Simulation summary

| compound | space group | system | functional | result |
|---|---|---|---|---|
| cadmium(II) iodide | - | sheet, ε_biax = +1.5% in plane | SevenNet-0 (machine-learned potential) | energy difference ΔE with respect to the unstrained lattice 2.143 meV per atom; mean normal membrane stress (tension positive) 0.407 N/m |
| In3GaN4 | Pm | +1% uniaxial strain along [010] | MACE-MPA-0 (machine-learned potential) | energy difference ΔE with respect to the unstrained lattice 0.712 meV per atom; tension-positive uniaxial stress 1.523 GPa |
| PZO | Cmcm | under uniaxial strain of +2.4% in the [100] direction | DFT (r2SCAN) | energy difference ΔE with respect to the unstrained lattice 5.505 meV per atom; tension-positive uniaxial stress 5.294 GPa |
| zinc metastannate | R3c | ε_biax = -1.2% in the (0001) plane | PET-OMAD-S (machine-learned potential) | energy difference ΔE with respect to the unstrained lattice 3.296 meV per atom; average in-plane stress (σxx + σyy)/2 (tensile > 0) -3.933 GPa |
| tin(IV) sulfide | Fd3̄m | under uniaxial strain of -1% in the [110] direction | PET-MAD-S 1.6 (machine-learned potential) | energy difference ΔE with respect to the unstrained lattice 0.604 meV per atom; tension-positive uniaxial stress -0.806 GPa |
| AlBN₂ | P3m1 | ε_biax = -4.5% in the (0001) plane | DFT-PBEsol | energy difference ΔE with respect to the unstrained lattice 68.15 meV per atom; average in-plane stress (σxx + σyy)/2 (tensile > 0) -32.15 GPa |
| ordered Sc₀.₅In₀.₅N | C2/m | ε_biax = -0.5% in the (001) plane | PET-MAD-S 1.6 (machine-learned potential) | energy difference ΔE with respect to the unstrained lattice 0.721 meV per atom; average in-plane stress (σxx + σyy)/2 (tensile > 0) -1.935 GPa |
| CsRbBi2F8 | P2/m | +1% biaxial strain in the (010) plane, other dimensions held | CHGNet 0.3.0 (machine-learned potential) | energy difference ΔE with respect to the unstrained lattice 1.085 meV per atom; average in-plane stress (σxx + σyy)/2 (tensile > 0) 0.872 GPa |
| Ti2CN | R-3m | +3% biaxial strain in the (0001) plane | GFN1-xTB (tight binding) | energy difference ΔE with respect to the unstrained lattice 23.50 meV per atom; average in-plane stress (σxx + σyy)/2 (tensile > 0) 12.14 GPa |
| Ge₅Si₂C | P3m1 | ε_biax = +0.5% in the (0001) plane | PET-OMat-S (machine-learned potential) | energy difference ΔE with respect to the unstrained lattice 0.523 meV per atom; average in-plane stress (σxx + σyy)/2 (tensile > 0) 0.833 GPa |
| ordered W₀.₅Mo₀.₅SeTe | P6̄m2 | (0001) biaxial strain, ε∥ = +1%, ε⊥ = 0 | rev-vdW-DF2 | energy difference ΔE with respect to the unstrained lattice 2.526 meV per atom; average in-plane stress (σxx + σyy)/2 (tensile > 0) 1.846 GPa |
| LiYCu₄ | F4̄3m | under uniaxial strain of -2.25% in the [110] direction | MACE-MPA-0 (machine-learned potential) | energy difference ΔE with respect to the unstrained lattice 2.218 meV per atom; tension-positive uniaxial stress -2.067 GPa |